Simulation summary

r2SCAN+rVV10 predicts that the etch step (*Si)2SiCl2 + HCl(g) → (*Si)SiCl3 + *SiH (HCl breaking the Si-Si back bond; once the site has reacted with 1 Cl2) on dimer-reconstructed Si(100)-(2×1) surface with each dimer atom capped by one Cl (1.18 nm² cell) (remark: includes the strain of a crowded layer) has a r(Si-Cl) at the TS, bond formed of 2.44 Å, a r(Si-H) at the TS, bond formed of 1.97 Å, a Cl-H separation at the saddle point (bond broken in the reaction) of 1.43 Å, a Si-Si distance at the transition state, a bond that the reaction breaks of 3.05 Å and a lower bound on the imaginary frequency of the transition state of 557 cm-1.

r2SCAN+rVV10 gives the reaction SiMe2Cl2 → SiMe2Cl* + Cl* (SiMe2Cl2 = dichlorodimethylsilane) on bare TiN(100) slab (1.16 nm² cell) a d$_{TS}$(Si–Cl) of the bond cleaved in the reaction of 3.48 Å, a lower bound on the imaginary frequency of the transition state of 56 cm-1 and a zero-point correction to the TS energy referenced to the separated reactants of 0.01 eV.

r2SCAN+rVV10 predicts that the etch step (*Ge)(*GeH)(*Si)SiH + HCl(g) → (*Ge)(*GeH)(*Si)SiCl + H2(g) (HCl replacing H) on Si0.5Ge0.5(100)-(2×1), with one H on each dimer atom (at a site where one Si atom starts bonded to H at 1.49, Si at 2.36, Ge at 2.40, Ge at 2.45 Å, 1.22 nm² cell) (remark: one random arrangement of the alloy) has a r(Si-Cl) at the TS, bond formed of 2.66 Å, a H-H distance at the transition state (a bond that the reaction forms) of 0.87 Å, a Cl-H separation at the saddle point (bond broken in the reaction) of 1.80 Å, a Si-H separation at the saddle point (bond broken in the reaction) of 1.75 Å and a lower bound on the imaginary frequency of the transition state of 629 cm-1.

r2SCAN+rVV10 predicts that the etch step (*O)2Si(OH)2 + HCl(g) → (*O)SiCl(OH)2 + *OH (HCl breaking the Si-O back bond) on α-quartz SiO2(0001) with 9.7 geminal silanols per nm² (1.44 nm² cell) has a r(Si-Cl) at the TS, bond formed of 2.22 Å, a r(O-H) at the TS, bond formed of 0.98 Å, a Cl-H separation at the saddle point (bond broken in the reaction) of 2.63 Å, a Si-O separation at the saddle point (bond broken in the reaction) of 2.03 Å and a lower bound on the imaginary frequency of the transition state of 51 cm-1.